Simulation summary

Sr₃N₂Te in P2₁/m by DFT-r2SCAN => max. atomic moment 0.12 μ_B, saturation magnetisation μ_0M_s 0.00 T, absolute spin polarisation at the Fermi level 96 %, energy by which FM order is favored over the best competing order 17 meV per magnetic atom
K2NaCrF6 in Fm-3m by DFT-r2SCAN => max. atomic moment 2.39 μ_B, saturation magnetisation μ_0M_s 0.00 T, energy by which FM order is favored over the best competing order 0.0 meV per magnetic atom